Computed values

DFT (PBE) run on Mn6Pd6Ge5 (P-62m) finished: anisotropy field in PBE = 0.3 T, magnetic hardness κ in PBE = 0.39, bound on the energy product in PBE = 161 kJ/m³, magnetisation μ0M in PBE = 0.98 T
DFT (PBE) run on tetragonal Mn₄Ni₃Pt (P4/mmm) finished: anisotropy field in PBE = 2.1 T, magnetic hardness κ in PBE = 0.73, bound on the energy product in PBE = 754 kJ/m³, magnetisation μ0M in PBE = 1.95 T
DFT (PBE) run on rhombohedral Mn₅Rh₇Te₂ (R3̄m) finished: anisotropy field in PBE = 2.3 T, magnetic hardness κ in PBE = 0.93, bound on the energy product in PBE = 351 kJ/m³, magnetisation μ0M in PBE = 1.33 T